We ran DFT-HSE06 on Rb2SiH5F [I4mm] and found that its second-order elastic constant C33 is 25.80 GPa, its second-order elastic constant C44 is 8.76 GPa, its Hill-averaged Poisson ratio is 0.272, its longitudinal sound velocity vl (polycrystalline) is 3.342 km/s, its transverse elastic wave velocity in the polycrystal is 1.871 km/s and its ΘD (elastic) is 248.4 K.